Simulation summary

intermediate species in Ga–N bond rupture via H3PO4 attack on GaCl2(H2O)-NH2 (a molecular model of GaN) in aqueous medium, 3 further explicit waters, etchant at 1 mol/L, a path on which the metal first binds the new group; at this point: with the bond whole and a new group other than water on the metal | ωB97M-V/SMD//B3LYP-D4 | Ga-N Wiberg bond order (bond to the leaving group) 0.43